Within PET-OMAD-S (machine-learned potential), the (10-10) 1T-RhTe2 surface (film 13.5 angstroms in thickness) is found to have a γ_surf of 0.81 J/m2. Within LDA, the (100) Ga3AsP2 surface in #36 (film 17.5 angstroms in thickness) (remark: doubtful: it includes the strain energy of another functional's geometry) is found to have a γ_surf of 0.87 J/m2. The (010) surface of Sb2SSeTe in P21/m (8.1 Å film) was studied in r²SCAN (remark: doubtful: it includes the strain energy of another functional's geometry), where its γ_surf equals 0.12 J/m2. the (100) VOTe surface in #65 (film 12.8 angstroms in thickness) was studied in SevenNet-0 (machine-learned potential), where its γ_surf equals 0.14 J/m2. Within PET-OMat-S (machine-learned potential), the (100) ordered InSe0.5S0.5 surface in #31 (film 8.2 angstroms in thickness) is found to have a γ_surf of 0.41 J/m2. Within LDA, the (10-10) surface of RbC8 in P6/mmm (8.6 Å film) (remark: doubtful: it includes the strain energy of another functional's geometry) is found to have a γ_surf of 3.02 J/m2. The (11-20) surface of GaBP2 in P3m1 (7.0 Å film) was studied in GGA-PBEsol, where its γ_surf equals 0.63 J/m2. The (0001) surface of ilmenite-type ZnTiO3 in R-3 (9.2 Å film) was studied in LDA (remark: doubtful: it includes the strain energy of another functional's geometry), where its γ_surf equals 0.98 J/m2. the (100) Sr2RuNbO6 surface in #87 (film 5.6 angstroms in thickness) was studied in GGA-PBEsol, where its γ_surf equals 1.12 J/m2. The (010) surface of BaH2 in Pnma (8.2 Å film) was studied in GGA-PBE (remark: doubtful: it includes the strain energy of another functional's geometry), where its γ_surf equals 0.45 J/m2. the (001) TiO2 surface in #62 (film 13.6 angstroms in thickness) was studied in GGA-PBE, where its γ_surf equals 0.73 J/m2. Measurements on TiO2 (rutile, P42/mnm) find a mean surface energy of 2.2 J/m² (anhydrous surface). the (11-20) Sn2GeSeTe2 surface in #156 (film 6.4 angstroms in thickness) was studied in GGA-PBEsol, where its γ_surf equals 0.43 J/m2.